Calculated properties

PBEsol run on Al1 C2 Ge1 Ti4 in P-6m2, hexagonal finished: electrical resistivity at 300 K = 17.3 μΩ-cm
r2SCAN run on Ca2 Cu3 Ga1 in Cm, monoclinic finished: electrical resistivity at 300 K = 35.1 μΩ-cm
PBEsol run on Tc6RuRh in P-6m2 finished: electrical resistivity at 300 K = 17.5 μΩ-cm
PBEsol run on Au1 In1 Li2 in F-43m, cubic finished: electrical resistivity at 300 K = 8.9 μΩ-cm
PBEsol run on As2 Zr1 in P4/nmm, tetragonal finished: electrical resistivity at 300 K = 21.3 μΩ-cm
r2SCAN run on Ir2 Si2 Sr1 in I4/mmm, tetragonal finished: electrical resistivity at 300 K = 15.3 μΩ-cm
r2SCAN run on Zr2InC MAX phase in P63/mmc, hexagonal finished: electrical resistivity at 300 K = 15.6 μΩ-cm
r2SCAN run on La1 Ni1 in Cmcm, orthorhombic finished: electrical resistivity at 300 K = 43.2 μΩ-cm
PBEsol run on Zr3Bi in Pm-3n finished: electrical resistivity at 300 K = 109.2 μΩ-cm
PBEsol run on ThCr2Si2-type ScCo2Si2 finished: electrical resistivity at 300 K = 16.4 μΩ-cm
r2SCAN run on B1 Hf2 In1 in P63/mmc, hexagonal finished: electrical resistivity at 300 K = 27.7 μΩ-cm
PBEsol run on Mo1 Ta1 in P4/nmm, tetragonal finished: electrical resistivity at 300 K = 5.2 μΩ-cm
r2SCAN run on YbGa in Cmcm finished: electrical resistivity at 300 K = 40.1 μΩ-cm
PBEsol run on Au5 Li1 in P-62m, hexagonal finished: electrical resistivity at 300 K = 5.4 μΩ-cm
r2SCAN run on O1 Sn3 Zr5 in P63/mcm, hexagonal finished: electrical resistivity at 300 K = 77.1 μΩ-cm
r2SCAN run on Li5BCH2 in P-6m2, hexagonal finished: electrical resistivity at 300 K = 19.5 μΩ-cm
r2SCAN run on Al1 Li1 Pd2 in Fm-3m, cubic finished: electrical resistivity at 300 K = 6.0 μΩ-cm
r2SCAN run on Mg3Rh2Hg in P4/mmm finished: electrical resistivity at 300 K = 7.6 μΩ-cm
PBEsol run on Ge1 Nb1 Tc2 in Fm-3m, cubic finished: electrical resistivity at 300 K = 15.9 μΩ-cm
r2SCAN run on Hf2 Pd1 Sb3 in P-4m2, tetragonal finished: electrical resistivity at 300 K = 42.8 μΩ-cm
r2SCAN run on La1 Pt5 in P6/mmm, hexagonal finished: electrical resistivity at 300 K = 22.4 μΩ-cm
PBEsol run on Zr3CdC in Pm-3m finished: electrical resistivity at 300 K = 32.8 μΩ-cm
r2SCAN run on In1 Ni1 Pt1 Sb1 in P3m1, trigonal finished: electrical resistivity at 300 K = 11.6 μΩ-cm
r2SCAN run on Ba1 Cu2 Ga1 in R-3m, rhombohedral finished: electrical resistivity at 300 K = 22.1 μΩ-cm
r2SCAN run on Pd3 Sr1 Zn2 in P6/mmm, hexagonal finished: electrical resistivity at 300 K = 7.4 μΩ-cm
PBEsol run on B2 Ba1 Ir2 in I4/mmm, tetragonal finished: electrical resistivity at 300 K = 24.6 μΩ-cm
r2SCAN run on CaBe2Ge2-type LaNi2As2 finished: electrical resistivity at 300 K = 48.4 μΩ-cm
r2SCAN run on CaThB4C4 in P4/m finished: electrical resistivity at 300 K = 42.5 μΩ-cm
PBEsol run on Ni1 Pd1 Zn2 in P4/mmm, tetragonal finished: electrical resistivity at 300 K = 4.0 μΩ-cm
PBEsol run on Be1 C1 Pa1 in Cmcm, orthorhombic finished: electrical resistivity at 300 K = 34.5 μΩ-cm
r2SCAN run on Ca1 Pd4 Sr1 in F-43m, cubic finished: electrical resistivity at 300 K = 21.9 μΩ-cm
PBEsol run on Be2 K1 Sb2 in I4/mmm, tetragonal finished: electrical resistivity at 300 K = 33.0 μΩ-cm